DFT results

LaNiO3 (space group I4/mcm) was studied in r2SCAN+U, where its oxygen 2p occupation number per atom equals 4.9 and its centre of gravity of the occupied O 2p states with respect to the Fermi energy equals -2.91 eV.
Within DFT-r2SCAN, UCu4Au (space group F-43m) is found to have a uranium 6d occupation number per atom of 3.4, a centre of gravity of the occupied U 6d states with respect to the Fermi energy of -3.24 eV, a uranium 5f occupation number per atom of 3.0, a centre of gravity of the occupied U 5f states with respect to the Fermi energy of -0.55 eV, a copper 3d occupation number per atom of 9.7 and a centre of gravity of the occupied Cu 3d states with respect to the Fermi energy of -3.18 eV.
Within DFT-r2SCAN, MgIr4Zn2Ge (space group P4/mmm) is found to have a germanium 4p occupation number per atom of 3.0 and a centre of gravity of the occupied Ge 4p states with respect to the Fermi energy of -5.18 eV.
Within DFT-r2SCAN, K2PuOs3O12 (space group C2) is found to have an osmium 5d occupation number per atom of 5.1, a centre of gravity of the occupied Os 5d states with respect to the Fermi energy of -5.15 eV, an oxygen 2p occupation number per atom of 4.8 and a centre of gravity of the occupied O 2p states with respect to the Fermi energy of -4.09 eV.
Sr3Ni4Sn4 (space group I-43m) was studied in DFT-r2SCAN, where its nickel 3d occupation number per atom equals 8.9, its centre of gravity of the occupied Ni 3d states with respect to the Fermi energy equals -1.99 eV, its tin 5s occupation number per atom equals 1.6, its centre of gravity of the occupied Sn 5s states with respect to the Fermi energy equals -7.71 eV, its tin 5p occupation number per atom equals 3.4 and its centre of gravity of the occupied Sn 5p states with respect to the Fermi energy equals -2.56 eV.
Within r2SCAN+rVV10, Rb4SnGeSe6 (space group P1) is found to have a rubidium 4p occupation number per atom of 6.0, a barycentre of the filled part of the Rb 4p band referenced to the valence band edge E_v of -10.15 eV, a tin 5s occupation number per atom of 1.2, a barycentre of the filled part of the Sn 5s band referenced to the valence band edge E_v of -7.55 eV, a tin 5p occupation number per atom of 2.1 and a germanium 4s occupation number per atom of 1.3.
Hg2MoO3(SeO3) (space group Pbcm) was studied in DFT-r2SCAN, where its oxygen 2p occupation number per atom equals 4.8 and its barycentre of the filled part of the O 2p band referenced to the valence band edge E_v equals -2.97 eV.
C22H42Cl4N4Pd (space group C2/m) was studied in r2SCAN+rVV10, where its nitrogen 2p occupation number per atom equals 2.9, its barycentre of the filled part of the N 2p band referenced to the valence band edge E_v equals -6.39 eV, its hydrogen 1s occupation number per atom equals 0.6, its barycentre of the filled part of the H 1s band referenced to the valence band edge E_v equals -5.35 eV, its palladium 4d occupation number per atom equals 8.8 and its barycentre of the filled part of the Pd 4d band referenced to the valence band edge E_v equals -1.32 eV.
CoRh2TeO8 (space group Cmmm) was studied in r2SCAN+U, where its cobalt 3d occupation number per atom equals 7.0, its centre of gravity of the occupied Co 3d states with respect to the Fermi energy equals -3.98 eV, its rhodium 4d occupation number per atom equals 7.0, its centre of gravity of the occupied Rh 4d states with respect to the Fermi energy equals -3.15 eV, its tellurium 5s occupation number per atom equals 0.8 and its centre of gravity of the occupied Te 5s states with respect to the Fermi energy equals -11.17 eV.
Within DFT-r2SCAN, HfTi2NiIr2Al3 (space group Amm2) is found to have a hafnium 5d occupation number per atom of 3.1, a centre of gravity of the occupied Hf 5d states with respect to the Fermi energy of -3.03 eV, a titanium 3d occupation number per atom of 2.8, a centre of gravity of the occupied Ti 3d states with respect to the Fermi energy of -2.25 eV, a nickel 3d occupation number per atom of 8.9 and a centre of gravity of the occupied Ni 3d states with respect to the Fermi energy of -2.36 eV.
Within DFT-r2SCAN, WRu3 (space group P-6m2) is found to have a tungsten 5d occupation number per atom of 4.9, a centre of gravity of the occupied W 5d states with respect to the Fermi energy of -2.86 eV, a ruthenium 4d occupation number per atom of 7.2 and a centre of gravity of the occupied Ru 4d states with respect to the Fermi energy of -3.04 eV.
Within r2SCAN+rVV10, Ba2Ag2SbP (space group P-6m2) is found to have an antimony 5p occupation number per atom of 4.6, a barycentre of the filled part of the Sb 5p band referenced to the valence band edge E_v of -2.43 eV, a phosphorus 3p occupation number per atom of 4.6 and a barycentre of the filled part of the P 3p band referenced to the valence band edge E_v of -2.57 eV.
ScNi2Sn3 (space group I4/mmm) was studied in DFT-r2SCAN, where its tin 5p occupation number per atom equals 2.9 and its centre of gravity of the occupied Sn 5p states with respect to the Fermi energy equals -3.32 eV.
Within DFT-r2SCAN, HfZr3Sn2 (space group P-4m2) is found to have a tin 5p occupation number per atom of 3.1 and a centre of gravity of the occupied Sn 5p states with respect to the Fermi energy of -2.65 eV.
Sr2ScTeO6 (space group R-3) was studied in DFT-r2SCAN, where its oxygen 2p occupation number per atom equals 5.0 and its centre of gravity of the occupied O 2p states with respect to the Fermi energy equals -4.73 eV.
Na4CuPu3S8 (space group R-3m) was studied in DFT-r2SCAN, where its copper 3d occupation number per atom equals 9.7, its centre of gravity of the occupied Cu 3d states with respect to the Fermi energy equals -1.64 eV, its plutonium 6d occupation number per atom equals 2.2, its plutonium 5f occupation number per atom equals 5.1, its centre of gravity of the occupied Pu 5f states with respect to the Fermi energy equals -1.42 eV and its sulfur 3p occupation number per atom equals 4.7.
Fr3Sb (space group P63/mmc) was studied in r2SCAN+rVV10, where its antimony 5s occupation number per atom equals 1.8, its centre of gravity of the occupied Sb 5s states with respect to the Fermi energy equals -7.23 eV, its antimony 5p occupation number per atom equals 4.7 and its centre of gravity of the occupied Sb 5p states with respect to the Fermi energy equals -0.46 eV.
RbNa2B6O10Br (space group Pnma) was studied in DFT-r2SCAN, where its bromine 4p occupation number per atom equals 5.7 and its barycentre of the filled part of the Br 4p band referenced to the valence band edge E_v equals -0.15 eV.
Ag6RhF12 (space group R-3) was studied in DFT-r2SCAN, where its silver 4d occupation number per atom equals 9.6, its centre of gravity of the occupied Ag 4d states with respect to the Fermi energy equals -1.86 eV, its rhodium 4d occupation number per atom equals 6.9, its centre of gravity of the occupied Rh 4d states with respect to the Fermi energy equals -2.61 eV, its fluorine 2p occupation number per atom equals 5.6 and its centre of gravity of the occupied F 2p states with respect to the Fermi energy equals -4.36 eV.
Within DFT-r2SCAN, BaZnInSn2 (space group I-4m2) is found to have an indium 5p occupation number per atom of 2.3, a centre of gravity of the occupied In 5p states with respect to the Fermi energy of -3.94 eV, a tin 5s occupation number per atom of 1.5, a centre of gravity of the occupied Sn 5s states with respect to the Fermi energy of -7.88 eV, a tin 5p occupation number per atom of 3.3 and a centre of gravity of the occupied Sn 5p states with respect to the Fermi energy of -3.02 eV.
Y3RhCu3 (space group C2/m) was studied in DFT-r2SCAN, where its yttrium 4d occupation number per atom equals 2.1, its centre of gravity of the occupied Y 4d states with respect to the Fermi energy equals -2.11 eV, its rhodium 4d occupation number per atom equals 8.5, its centre of gravity of the occupied Rh 4d states with respect to the Fermi energy equals -2.42 eV, its copper 3d occupation number per atom equals 9.7 and its centre of gravity of the occupied Cu 3d states with respect to the Fermi energy equals -3.26 eV.
KRuH2Cl8 (space group P-1) was studied in r2SCAN+rVV10, where its potassium 3p occupation number per atom equals 6.0, its barycentre of the filled part of the K 3p band referenced to the valence band edge E_v equals -11.66 eV, its ruthenium 4d occupation number per atom equals 6.0, its barycentre of the filled part of the Ru 4d band referenced to the valence band edge E_v equals -3.59 eV, its hydrogen 1s occupation number per atom equals 0.4 and its barycentre of the filled part of the H 1s band referenced to the valence band edge E_v equals -5.11 eV.
Within DFT-r2SCAN, Li6CuF12 (space group R-3) is found to have a copper 3d occupation number per atom of 8.5, a centre of gravity of the occupied Cu 3d states with respect to the Fermi energy of -5.26 eV, a fluorine 2p occupation number per atom of 5.6 and a centre of gravity of the occupied F 2p states with respect to the Fermi energy of -1.75 eV.
BaSrGeO4 (space group P2_12_12_1) was studied in DFT-r2SCAN, where its barium 5p occupation number per atom equals 5.9, its barycentre of the filled part of the Ba 5p band referenced to the valence band edge E_v equals -10.53 eV, its germanium 4s occupation number per atom equals 0.5, its barycentre of the filled part of the Ge 4s band referenced to the valence band edge E_v equals -5.84 eV, its germanium 4p occupation number per atom equals 1.0 and its barycentre of the filled part of the Ge 4p band referenced to the valence band edge E_v equals -3.07 eV.
Rb2Cr2TiSe6 (space group C2/m) was studied in r2SCAN+rVV10, where its selenium 4p occupation number per atom equals 4.8 and its barycentre of the filled part of the Se 4p band referenced to the valence band edge E_v equals -2.74 eV.
Within DFT-r2SCAN, Y4Co2Ga5 (space group P2/m) is found to have a gallium 4p occupation number per atom of 2.2 and a centre of gravity of the occupied Ga 4p states with respect to the Fermi energy of -2.39 eV.
Within DFT-r2SCAN, BaLaIn (space group P4/nmm) is found to have an indium 5s occupation number per atom of 1.4, a centre of gravity of the occupied In 5s states with respect to the Fermi energy of -5.02 eV, an indium 5p occupation number per atom of 2.8 and a centre of gravity of the occupied In 5p states with respect to the Fermi energy of -0.90 eV.
Ca3Au7Si2 (space group P2/m) was studied in DFT-r2SCAN, where its gold 5d occupation number per atom equals 9.7, its centre of gravity of the occupied Au 5d states with respect to the Fermi energy equals -4.80 eV, its silicon 3p occupation number per atom equals 3.5 and its centre of gravity of the occupied Si 3p states with respect to the Fermi energy equals -3.65 eV.
Within r2SCAN+rVV10, Ti3Se2S4 (space group P3m1) is found to have a titanium 3d occupation number per atom of 2.6, a selenium 4p occupation number per atom of 4.4, a centre of gravity of the occupied Se 4p states with respect to the Fermi energy of -2.88 eV, a sulfur 3p occupation number per atom of 4.6 and a centre of gravity of the occupied S 3p states with respect to the Fermi energy of -3.37 eV.
Hf2RhGe2 (space group P4/mbm) was studied in DFT-r2SCAN, where its germanium 4p occupation number per atom equals 2.9 and its centre of gravity of the occupied Ge 4p states with respect to the Fermi energy equals -4.19 eV.
Within DFT-r2SCAN, Sr2ZnScO5 (space group Cmc2_1) is found to have a zinc 3d occupation number per atom of 9.9, a centre of gravity of the occupied Zn 3d states with respect to the Fermi energy of -4.86 eV, a scandium 3d occupation number per atom of 1.2, a centre of gravity of the occupied Sc 3d states with respect to the Fermi energy of -1.95 eV, an oxygen 2p occupation number per atom of 5.2 and a centre of gravity of the occupied O 2p states with respect to the Fermi energy of -1.51 eV.
Within DFT-r2SCAN, Zn2Ge3O8 (space group C2/m) is found to have an oxygen 2p occupation number per atom of 5.1 and a barycentre of the filled part of the O 2p band referenced to the valence band edge E_v of -3.11 eV.